Calculated properties

r2SCAN on HSE06 geometries gives a pair made of Y incorporated on the Al sublattice and Y incorporated on the Al sublattice (Y$_{\mathrm{Al}}$–Y$_{\mathrm{Al}}$) in alpha-aluminum oxide (charge +1, spin 1/2, about C1 symmetry, nucleus: Al with 6 O at 1.80 to 2.01 Å, 1.97 Å from the atom with the most spin) (remark: the isotropic part lacks core polarization) a ²⁷Al isotropic hyperfine coupling constant of -13.8 MHz and an axial part b of the aluminum-27 hyperfine interaction (A∥ = A$_{iso}$ + 2b) of -0.48 MHz.

PBEsol (partly with r2SCAN force constants) + T-matrix and Boltzmann transport gives C incorporated on the Te sublattice (C$_{\mathrm{Te}}$) in zinc-blende ZnTe (charge state -2, free-carrier scattering neglected, defect concentration 1 × 10²⁰ cm⁻³) (remark: the same calculation in r2SCAN missed its lab check on dopants that give free carriers) an average phonon-defect relaxation rate 1/τ at 0.5 THz, mass mismatch only of 0.074 ns⁻¹, an average phonon-defect relaxation rate 1/τ at 1 THz, mass mismatch only of 1.3 ns⁻¹, an average phonon-defect relaxation rate 1/τ at 1.5 THz, mass mismatch only of 9.6 ns⁻¹ and an average phonon-defect relaxation rate 1/τ at 2 THz, mass mismatch only of 32 ns⁻¹.

r2SCAN+rVV10 gives the band of the wag of AsH2 bonded to Si (mixed with the antisymmetric Si-C stretch of CH bonded to three Si; skeletal bend at CH bonded to three Si; one mode per cell) at the reacting site after the step AsH3(g) → AsH2* + H* (at the two atoms of one dimer (bare Si and bare C)) on clean (2 × 1) Si(001) surface (supercell cross-section 2.4 nm²) (remark: the product may have lower forms; less sure, as it couples to atoms that were held) a portion of the band attributable to the stated motion of 44 %.

RPBE//r2SCAN+rVV10 gives initially bare monoclinic WO3(001), after replacing 2.8 O per nm² by 2 F each (1.08 nm² cell) a change in vacuum level on surface modification, aligned to the potential in the slab interior of 0.87 eV.

PBEsol on HSE06 geometries predicts that a pair made of Zr incorporated on the Al sublattice and a N interstitial (Zr$_{\mathrm{Al}}$–N$_{\mathrm{i}}$) in wurtzite aluminum nitride (P6$_{3}$mc, hexagonal) (charge -1, spin 1/2, about C1 symmetry, nucleus: Al with 4 N at 1.78 to 1.92 Å, 1.78 Å from the atom with the most spin) (remark: this charge is never the stable one; the isotropic part lacks core polarization) has a ²⁷Al isotropic hyperfine coupling constant of -7.02 MHz and an axial part b of the aluminum-27 hyperfine interaction (A∥ = A$_{iso}$ + 2b) of 1.27 MHz.

PBEsol ΔSCF on r2SCAN+rVV10 geometries predicts that a Si atom (in BrH2Si; bonded to 2 H and Br, and to 3 Cu of the surface) of reacted SiH2Br2 (split into BrH2Si (on Cu) and Br (on Cu)) on bare Cu(111) (coverage 1.14 per nm²) (remark: not checked against measurements; other products may be lower) has a work-function-corrected Si 2p3/2 BE shift (adsorbate-free surface Φ added) relative to Si coordinated by 2 H and 2 Br in gas-phase SiH$_{2}$Br$_{2}$ of -3.24 eV.

r2SCAN+rVV10 predicts that magnesium and niobium co-doped HfO$_{2}$, monoclinic P21/c polymorph, 3.12% and 6.25% of cation sites respectively (zero pressure, one Hf$_{29}$Nb$_{2}$MgO$_{64}$ SQS) has a mean static dielectric constant at fixed strain of 18.3, an ε$_{min}$^S (static, smallest principal value) of 14.8, an intermediate principal static dielectric constant at constant strain of 19.1 and a highest principal static k value at fixed strain of 20.8.

r2SCAN on HSE06 geometries gives a pair made of P incorporated on the Si sublattice and S incorporated on the O sublattice (P$_{\mathrm{Si}}$–S$_{\mathrm{O}}$) in α-quartz silicon dioxide (charge 0, spin 1/2, about C1 symmetry, nucleus: P with 3 O at 1.59 to 1.63 Å and 1 S at 2.23 Å, part of the defect and with the most spin) (remark: this charge is never the stable one; the isotropic part lacks core polarization) a ³¹P isotropic hyperfine interaction a$_{iso}$ of 2775 MHz and a ³¹P dipolar HFC A$_{dip}$ (A∥ = A$_{iso}$ + 2A_dip) of 111 MHz.

binary-encounter-Bethe (BEB) theory on Hartree-Fock orbitals with an ωB97M-V threshold predicts that gaseous Pt(CO)2(NMe3) (name: dicarbonyl(trimethylamine)platinum) (remark: not checked against measurements) has a total ionization cross section at an incident electron energy of 8 eV of 0.000990 Å², a total ionization cross section at an incident electron energy of 10 eV of 0.433 Å², a total ionization cross section at an incident electron energy of 12 eV of 1.34 Å², a total ionization cross section at an incident electron energy of 15 eV of 2.96 Å², a total ionization cross section at an incident electron energy of 20 eV of 6.85 Å² and a total ionization cross section at an incident electron energy of 30 eV of 13.6 Å².

r2SCAN+rVV10 gives the reaction B(C2H5)2* → BC2H5* + H* + C2H4(g) (β-hydride elimination; the group's β H atom goes to a surface Ge atom that is three or more bonds from its site) at the two atoms of one dimer (Ge-B(C2H5)2 and Ge-H) on otherwise adsorbate-free Ge(001)-(2×1) (periodic surface cell, 2.56 nm²) (remark: not checked against measurements; a spin crossing wasn't calculated; its electronic state is in doubt; the saddle covers only part of the step) an activation barrier of 1.54 eV and a reverse barrier from the adsorbed products of 0.24 eV.

harmonic transition-state theory on optB88-vdW//rev-vdW-DF2 predicts that the reaction Mo(CH2CHCH2)Cp(CO)2* + H* → Mo(CH2CHCH2)(CO)2* + CpH* on Mo(321) (remark: the same calculation in rev-vdW-DF2 missed its lab check on barriers; an adsorbate's ring lies on the surface, and has nearly left its metal; the barrier may be far too high, as the path may not begin at the reactant's lowest pose; only an estimate, as no saddle converged) has a log10 of the site-normalized forward rate constant in s⁻¹ at unit coverages, 200 °C of 0.0, a log10 of the site-normalized forward rate constant in s⁻¹ at unit coverages, 300 °C of 2.3 and a log10 of the site-normalized forward rate constant in s⁻¹ at unit coverages, 400 °C of 4.0.

r2SCAN with HSE06 band edges predicts that Sn incorporated on the La sublattice (Sn$_{\mathrm{La}}$) in cubic lanthana (Ia-3, cubic) (Wyckoff 8a site, 6-fold coordinated by O, mean neighbour distance 2.45 Å) (remark: this method missed its lab check on levels) has a zero-phonon line energy E$_{ZPL}$ for capture of a hole by the defect with charge -3 of 4.44 eV, a lattice relaxation energy for hole capture by the -3 charge state of 0.81 eV, a mean phonon energy ħω for hole capture at q = -3 of 42 meV, a lower bound to the Huang-Rhys S factor for hole capture at a centre in charge state -3 of 19.4, a classical hole capture barrier (q = -3) of 4.05 eV and a photoluminescence linewidth at 300 K for recombination of a valence-band hole with the defect in charge state -3 of 0.53 eV.

r²SCAN gives a Zn atom (bonded to 4 O; 3.34 Å from the defect) at interstitial H (charge -1; as H on metal; nearest metals Ga at 1.5 Å, Zn at 2.8 Å, Zn at 2.9 Å, Ga at 3.1 Å and Ga at 3.2 Å) in amorphous Ga-Zn mixed oxide with a molar Ga-to-Zn ratio of 1:1 (remark: not checked against measurements; a learned potential made the glass; usually not the lowest form at this charge; without the cell's charged background, about 0.2 eV higher per unit of positive charge; with the core hole its sign may differ) a ΔE$_{B}$(Zn 1s, initial state) with respect to the pristine-film Zn average of 0.29 eV and a Zn 1s binding energy shift without final-state effects, relative to the same atom in the absence of the defect of -0.01 eV.

RPBE//rev-vdW-DF2 predicts that RuOF$_{4}$* + Si* → RuOF$_{3}$* + SiF* on Ru(0001) (11.8 Si/nm² precoverage) (cell cross-section 1.02 nm^2) (remark: the surface itself rearranges; an adsorbed state may be short-lived; it may split as it lands; the layer has a lower arrangement that the search missed; the barrier may be too high, as the path starts above the reactants' lowest state; the layer rearranges into a higher form than its reference, and a lower one may exist; only an estimate, as no saddle converged) has an E$_{act}$ vs. separately adsorbed reactants of 1.85 eV.

LDA on r2SCAN+rVV10 geometries predicts that a T-phase (P42/nmc) HfO$_{2}$ (001) film with 6 layers of metal ions and vacuum on both sides (hkl in the 3.6 × 3.6 × 5.2 Å cell setting, 4 H$_{2}$O/25 Å² adsorbed on each face) (remark: not checked against measurements; it may have no barrier to the lower form; only metastable) has an E$_{form}$ from bulk monoclinic P21/c and free molecular H$_{2}$O at 0 K of -356.4 meV per cation.

r2SCAN on HSE06 geometries predicts that a pair made of F incorporated on the O sublattice and Li incorporated on the Ga sublattice (F$_{\mathrm{O}}$–Li$_{\mathrm{Ga}}$) in monoclinic gallium(III) oxide (charge +1, spin 1, on the Ga site with 4 O at a mean 1.84 Å and the O site with 3 Ga at a mean 1.91 Å, about Cs symmetry, nucleus: Ga with 4 O at 1.83 to 1.86 Å, 3.27 Å from the atom with the most spin) has a spin density integrated over the atom's Voronoi cell of -0.004 electrons.